Crystal & Space group & System & Functional & Remark & Result \\
\hline
clean Al(111) & - & C atom (bonded to 3 H and N; one of 6 alike) of intact adsorbed ZrCp(NMe2)3, surface concentration Γ = 0.91 nm⁻² & r²SCAN ΔSCF on r²SCAN+rVV10 geometries & not checked against measurements; partly dissociated, with a bond stretched by over 18%; the hole is probably overscreened in this small cell & core-level C 1s binding-energy shift (relative to C bonded to 3 H and N in gaseous ZrCp(NMe2)3, after adding the adsorbate-free surface's work function) -0.99 eV; final-state (screening) part of the C 1s shift (relative to C bonded to 3 H and N in gaseous ZrCp(NMe2)3, after adding the adsorbate-free surface's work function) -2.02 eV \\
clean W(110) & - & C atom (in C4H12N2Ti; bonded to 3 H and N; one of 4 alike) of the adsorbed product of the step Ti(NMe2)3* → Ti(NMe2)2* + NMe2* (earlier: Ti(NMe2)4 dissociates at its bond to NMe2), surface concentration Γ = 0.88 nm⁻² & r²SCAN ΔSCF on r²SCAN+rVV10 geometries & not checked against measurements; the product may have lower forms & core-level C 1s binding-energy shift (relative to C bonded to 3 H and N in gaseous Ti(NMe2)4, a mean over 8 such atoms, after adding the adsorbate-free surface's work function) -0.43 eV; initial-state part of the C 1s shift (relative to C bonded to 3 H and N in gaseous Ti(NMe2)4, a mean over 8 such atoms, after adding the adsorbate-free surface's work function) 1.70 eV; final-state (screening) part of the C 1s shift (relative to C bonded to 3 H and N in gaseous Ti(NMe2)4, a mean over 8 such atoms, after adding the adsorbate-free surface's work function) -2.13 eV \\
bare Ru(0001) & - & C atom (in CH3; bonded to 3 H, and to 3 Ru of the surface) of reacted Pt(MeCp)Me3 (split into C2H6Pt (on Ru), C6H7 (on Ru) and CH3 (on Ru)), coverage 0.99 per nm² & PBEsol ΔSCF on r²SCAN+rVV10 geometries & not checked against measurements; other products may be lower & core-level C 1s binding-energy shift (relative to C bonded to 3 H and Pt in gaseous Pt(MeCp)Me3, after adding the adsorbate-free surface's work function) 0.12 eV \\
4H-silicon carbide & P6_3mc, #186 & oxygen–hydrogen complex (O(C)–H(i)), 4H polytype, charge -1, on the C site with 4 Si at 1.89 Å, atom: C with 4 Si at 1.84 to 1.89 Å, 2.3 Å from the defect & r²SCAN ΔSCF & such values missed their lab check & core-level C 1s binding-energy shift (relative to the same site in the perfect crystal) -0.69 eV; core-level C 1s binding-energy shift (relative to the mean over C's sites in the perfect crystal) -0.71 eV; initial-state part of the C 1s shift (relative to the same site in the perfect crystal) -0.65 eV; final-state (screening) part of the C 1s shift (relative to the same site in the perfect crystal) -0.04 eV \\
hydroxylated anatase TiO2(001), with 4.7 terminal OH per nm² & - & C atom (in C4H12NSi; bonded to 3 H and C; one of 2 alike) of the adsorbed product of the step O-H* + SiH2(NEt2)2 → O-SiH2(NEt2)* + HNEt2, coverage 0.78 per nm² & HSE06 ΔSCF on r²SCAN+rVV10 geometries & not checked against measurements; the real surface's full reconstruction is left out; the product may have lower forms & core-level C 1s binding-energy shift (relative to C bonded to 3 H and C in gaseous SiH2(NEt2)2) -0.36 eV \\
amorphous SiO2 with 4.1 OH groups/nm² & - & C atom (in C12H14Hf; bonded to H, 2 C and Hf; one of 8 alike) of the adsorbed product of the step O-H* + O-Hf(MeCp)2(OMe)* → (O)2Hf(MeCp)2* + MeOH (earlier: Hf(MeCp)2Me(OMe) binds at O-H and loses Me as CH4), surface concentration Γ = 0.69 nm⁻² & r²SCAN ΔSCF on r²SCAN+rVV10 geometries & not checked against measurements; one small patch, and a learned potential made the glass; the surface is metastable, as it has a lower form; the product may have lower forms & core-level C 1s binding-energy shift (relative to C bonded to H, 2 C and Hf in gaseous Hf(MeCp)2Me(OMe), a mean over 4 such atoms) 0.40 eV; initial-state part of the C 1s shift (relative to C bonded to H, 2 C and Hf in gaseous Hf(MeCp)2Me(OMe), a mean over 4 such atoms) 0.94 eV; final-state (screening) part of the C 1s shift (relative to C bonded to H, 2 C and Hf in gaseous Hf(MeCp)2Me(OMe), a mean over 4 such atoms) -0.54 eV \\
amorphous HfO2 with 6.7 OH groups/nm² & - & C atom (in a molecule with no bond to the surface; bonded to H, 2 C and Ru; one of 8 alike) of intact adsorbed Ru(EtCp)2, surface concentration Γ = 0.84 nm⁻² & HSE06 ΔSCF on r²SCAN+rVV10 geometries & not checked against measurements; one small patch, and a learned potential made the glass & core-level C 1s binding-energy shift (relative to C bonded to H, 2 C and Ru in gaseous Ru(EtCp)2, a mean over 8 such atoms) -0.65 eV \\
bare InP (110) substrate & - & C atom (bonded to 3 H and N; one of 6 alike) of intact adsorbed HfCp(NMe2)3, surface concentration Γ = 0.68 nm⁻² & r²SCAN ΔSCF on r²SCAN+rVV10 geometries & not checked against measurements & core-level C 1s binding-energy shift (relative to C bonded to 3 H and N in gaseous HfCp(NMe2)3) 0.39 eV; initial-state part of the C 1s shift (relative to C bonded to 3 H and N in gaseous HfCp(NMe2)3) 1.21 eV; final-state (screening) part of the C 1s shift (relative to C bonded to 3 H and N in gaseous HfCp(NMe2)3) -0.82 eV \\
ZrO2(-111) (monoclinic, hydroxylated, bridging OH at 4.5 nm⁻²) & - & C atom (bonded to 3 H and Ga; C-Ga 1.98 Å) of intact adsorbed GaMe3, surface concentration Γ = 0.75 nm⁻² & PBEsol ΔSCF on r²SCAN+rVV10 geometries & not checked against measurements; a bond of the surface opens & core-level C 1s binding-energy shift (relative to C bonded to 3 H and Ga in gaseous GaMe3) -1.73 eV \\
Si(100)-(2×1), with one F on each dimer atom & - & C atom (bonded to H, 2 C and O) of intact adsorbed AlMe2(OiPr), coverage 0.85 per nm² & r²SCAN ΔSCF on r²SCAN+rVV10 geometries & not checked against measurements; at best metastable, as a reacted form is lower; less sure, as electrons probably drifted into a level that the hole pulls down & core-level C 1s binding-energy shift (relative to C bonded to H, O and 2 C in gaseous AlMe2(OiPr)) 0.96 eV; final-state (screening) part of the C 1s shift (relative to C bonded to H, O and 2 C in gaseous AlMe2(OiPr)) -1.69 eV \\
clean Mo(110) & - & C atom (bonded to 2 H and 2 C) of intact adsorbed (2,4-dimethylpentadienyl)(ethylcyclopentadienyl)ruthenium, surface concentration Γ = 0.89 nm⁻² & RPBE ΔSCF on r²SCAN+rVV10 geometries & not checked against measurements; partly dissociated, with a bond stretched by over 18% & core-level C 1s binding-energy shift (relative to C bonded to 2 H and 2 C in gaseous Ru(EtCp)(dmpd), after adding the adsorbate-free surface's work function) -0.83 eV \\
amorphous InGaZnO4 with 6.9 OH per nm² & - & C atom (in C7H12NOZr; bonded to H, 2 C and Zr; one of 5 alike) of the adsorbed product of the step O-Zr(C5H5)(NMe2)2* + H2O → O-Zr(C5H5)(NMe2)(OH)* + HNMe2 (earlier: ZrCp(NMe2)3 binds at O-H and loses NMe2 as HNMe2), coverage 0.86 per nm² & r²SCAN ΔSCF on r²SCAN+rVV10 geometries & not checked against measurements; one small patch, and a learned potential made the glass; the surface is metastable, as it has a lower form; the product may have lower forms & core-level C 1s binding-energy shift (relative to C bonded to H, 2 C and Zr in gaseous ZrCp(NMe2)3) -0.68 eV; initial-state part of the C 1s shift (relative to C bonded to H, 2 C and Zr in gaseous ZrCp(NMe2)3) 0.09 eV; final-state (screening) part of the C 1s shift (relative to C bonded to H, 2 C and Zr in gaseous ZrCp(NMe2)3) -0.77 eV \\
clean NiSi(010) (Pnma setting, b the shortest axis) & - & C atom (bonded to H and 2 C, and to Ni of the surface; one of 2 alike) of adsorbed MgCp2 (with a ligand detached from its metal), surface concentration Γ = 0.89 nm⁻² & RPBE ΔSCF on r²SCAN+rVV10 geometries & not checked against measurements; the thin slab distorts; the surface is metastable, as it has a lower form; partly dissociated, with a bond stretched by over 18%; at best metastable, as a reacted form is lower & core-level C 1s binding-energy shift (relative to C bonded to H, 2 C and Mg in gaseous MgCp2, after adding the adsorbate-free surface's work function) -1.15 eV \\
bare Ir(111) & - & C atom (in C2H6N; bonded to 3 H and N; one of 4 alike) of the adsorbed product of the step Ti(NMe2)3* → Ti(NMe2)2* + NMe2* (earlier: Ti(NMe2)4 dissociates at its bond to NMe2), coverage 0.98 per nm² & RPBE ΔSCF on r²SCAN+rVV10 geometries & not checked against measurements; the product may have lower forms & core-level C 1s binding-energy shift (relative to C bonded to 3 H and N in gaseous Ti(NMe2)4, a mean over 8 such atoms, after adding the adsorbate-free surface's work function) -0.54 eV \\
hexagonal La2O3(0001) hydroxylated to 10.0 OH groups/nm² & - & C atom (in C6H18HfN3; bonded to 3 H and N; one of 6 alike) of the adsorbed product of the step O-H* + Hf(NMe2)4 → O-Hf(NMe2)3* + HNMe2, surface concentration Γ = 0.83 nm⁻² & HSE06 ΔSCF on r²SCAN+rVV10 geometries & not checked against measurements; one of several forms of this termination; the surface is metastable, as it has a lower form; the product may have lower forms; a little less sure, as it converged slowly & core-level C 1s binding-energy shift (relative to C bonded to 3 H and N in gaseous Hf(NMe2)4, a mean over 8 such atoms) -1.99 eV \\
bare Cu(100) & - & C atom (bonded to H, O and 2 C) of intact adsorbed iPrOH, coverage 0.99 per nm² & r²SCAN ΔSCF on r²SCAN+rVV10 geometries & not checked against measurements & core-level C 1s binding-energy shift (relative to C bonded to H, O and 2 C in gaseous iPrOH, after adding the adsorbate-free surface's work function) -0.79 eV; initial-state part of the C 1s shift (relative to C bonded to H, O and 2 C in gaseous iPrOH, after adding the adsorbate-free surface's work function) 1.57 eV; final-state (screening) part of the C 1s shift (relative to C bonded to H, O and 2 C in gaseous iPrOH, after adding the adsorbate-free surface's work function) -2.36 eV \\
clean cubic TaN(100) in a distorted geometry & - & C atom (bonded to N and 3 C; one of 2 alike) of intact adsorbed SiH2(NHtBu)2, surface concentration Γ = 0.65 nm⁻² & PBEsol ΔSCF on r²SCAN+rVV10 geometries & not checked against measurements; the thin slab distorts; the surface is metastable, as it has a lower form; the slab is probably too thin, so it may be 0.4 eV off; the hole is probably overscreened in this small cell & core-level C 1s binding-energy shift (relative to C bonded to N and 3 C in gaseous SiH2(NHtBu)2, after adding the adsorbate-free surface's work function) -0.49 eV \\
clean CoSi2(111) surface with Si–Co–Si trilayer termination & - & C atom (in CH3; bonded to 3 H, and to Si and Co of the surface) of reacted InMe3 (split into CH3In (on Co and Si), CH3 (on Co and Si) and CH3 (on Si)), surface concentration Γ = 0.91 nm⁻² & r²SCAN ΔSCF on r²SCAN+rVV10 geometries & not checked against measurements; other products may be lower & core-level C 1s binding-energy shift (relative to C bonded to 3 H and In in gaseous InMe3, after adding the adsorbate-free surface's work function) -0.19 eV; initial-state part of the C 1s shift (relative to C bonded to 3 H and In in gaseous InMe3, after adding the adsorbate-free surface's work function) 2.27 eV; final-state (screening) part of the C 1s shift (relative to C bonded to 3 H and In in gaseous InMe3, after adding the adsorbate-free surface's work function) -2.46 eV \\
bare Cu2O (111) substrate & - & C atom (in C2H5; bonded to 3 H and C) of reacted ZnEt2 (split into C2H5Zn (on Cu and O) and C2H5O (with O from the slab, with no bond to the surface)), surface concentration Γ = 0.81 nm⁻² & r²SCAN ΔSCF on r²SCAN+rVV10 geometries & not checked against measurements; another termination may be more stable; the surface is metastable, as it has a lower form; includes a rearrangement of the slab; other products may be lower & core-level C 1s binding-energy shift (relative to C bonded to 3 H and C in gaseous ZnEt2) 0.03 eV; initial-state part of the C 1s shift (relative to C bonded to 3 H and C in gaseous ZnEt2) 1.16 eV; final-state (screening) part of the C 1s shift (relative to C bonded to 3 H and C in gaseous ZnEt2) -1.13 eV \\
nitrided SiO2 layer on (11-20)-oriented 4H-SiC & - & C atom (bonded to 1 H at 1.11 Å and 3 Si at 1.92 to 1.93 Å; bonded to the added H; 2.3 Å into the 4H-SiC from the interface) at interstitial H (charge +1; 3.3 Å into the 4H-SiC from the interface) in a stack & HSE06 ΔSCF & atoms' shifts narrowly missed their lab check; one small model of the interface & core-level C 1s binding-energy shift (relative to the mean line inside the 4H-SiC without the defect) 1.67 eV \\
diamond (carbon) & - & nitrogen–sulfur complex (NC–SC), charge +1, atom: C with 3 C at 1.51 to 1.54 Å and 1 S at 1.68 Å, 1.7 Å from the defect & HSE06 ΔSCF on r²SCAN geometries & such values missed their lab check; one k-point can split like atoms by about 0.3 eV & core-level C 1s binding-energy shift (relative to the perfect crystal) 1.52 eV \\
bare TiN(100) & - & C atom (bonded to H and 2 C, and to Ti of the surface) of intact adsorbed (benzene)(1,3-cyclohexadiene)ruthenium, coverage 0.86 per nm² & RPBE ΔSCF on r²SCAN+rVV10 geometries & not checked against measurements; partly dissociated, with a bond stretched by over 18% & core-level C 1s binding-energy shift (relative to C bonded to H, 2 C and Ru in gaseous Ru(C6H6)(chd), a mean over 6 such atoms, after adding the adsorbate-free surface's work function) -3.15 eV \\
bare AlN(10-10) & - & C atom (in C2H6N; bonded to 3 H and N; C-N 1.45 Å) of reacted ZrCp(NMe2)3 (split into C9H17N2Zr (on Al and N) and C2H6N (on Al)), coverage 0.59 per nm² & r²SCAN ΔSCF on r²SCAN+rVV10 geometries & not checked against measurements; other products may be lower & core-level C 1s binding-energy shift (relative to C bonded to 3 H and N in gaseous ZrCp(NMe2)3) -0.83 eV; initial-state part of the C 1s shift (relative to C bonded to 3 H and N in gaseous ZrCp(NMe2)3) 0.17 eV; final-state (screening) part of the C 1s shift (relative to C bonded to 3 H and N in gaseous ZrCp(NMe2)3) -1.00 eV \\
bare Pd(111) & - & C atom (in CO; bonded to O, and to 3 Pd of the surface) of reacted Mo(CO)6 (split into C5MoO5 (on Pd) and CO (on Pd)), coverage 0.95 per nm² & r²SCAN ΔSCF on r²SCAN+rVV10 geometries & not checked against measurements; other products may be lower & core-level C 1s binding-energy shift (relative to C bonded to O and Mo in gaseous hexacarbonylmolybdenum, after adding the adsorbate-free surface's work function) -2.52 eV; initial-state part of the C 1s shift (relative to C bonded to O and Mo in gaseous hexacarbonylmolybdenum, after adding the adsorbate-free surface's work function) 0.16 eV; final-state (screening) part of the C 1s shift (relative to C bonded to O and Mo in gaseous hexacarbonylmolybdenum, after adding the adsorbate-free surface's work function) -2.68 eV \\